{"formula": "ordered W0.25Mo0.75C", "sg": "Imm2", "case": "(100) surface plane, 5.8 Å film", "xc": "GGA-PBEsol", "density of electronic states g(E) within roughly 0.2 eV on either side of the Fermi level [states/eV per atom]": 0.563}
{"formula": "W2MoSi6", "sg": "C2/m", "case": "(100) surface plane, 15.6 Å film", "xc": "GGA-PBEsol", "density of electronic states g(E) within roughly 0.2 eV on either side of the Fermi level [states/eV per atom]": 0.335}
{"formula": "TiSi", "sg": "P63/mmc", "case": "(10-10) surface, 11.8 Å film", "xc": "r²SCAN", "density of electronic states g(E) within roughly 0.2 eV on either side of the Fermi level [states/eV per atom]": 0.435}
{"formula": "NaHg", "case": "(001) film, about 8 Å thick, with Ga for the outermost Hg", "xc": "DFT-LDA", "density of electronic states g(E) within roughly 0.2 eV on either side of the Fermi level [states/eV per atom]": 0.808}
{"formula": "W2MoGeSi5", "sg": "Fmm2", "case": "(010) surface plane, 20.4 Å film", "xc": "DFT-LDA", "density of electronic states g(E) within roughly 0.2 eV on either side of the Fermi level [states/eV per atom]": 0.348}
{"formula": "W3GeSi5", "sg": "Fmm2", "case": "(010) surface plane, 6.9 Å film", "xc": "r2SCAN+rVV10", "density of electronic states g(E) within roughly 0.2 eV on either side of the Fermi level [states/eV per atom]": 0.626}
{"formula": "Fe3Co2", "sg": "I4/mmm", "case": "(001) surface plane, 21.1 Å film", "xc": "GGA-PBEsol", "density of electronic states g(E) within roughly 0.2 eV on either side of the Fermi level [states/eV per atom]": 0.865, "spin polarisation in the vicinity of the Fermi level [%]": -61.61, "maximum atom-resolved spin moment [μB]": 2.913}
{"formula": "Cu3Ti-type Cu3Sn", "case": "(100) surface plane, 4.2 Å film", "xc": "PW91", "density of electronic states g(E) within roughly 0.2 eV on either side of the Fermi level [states/eV per atom]": 0.496}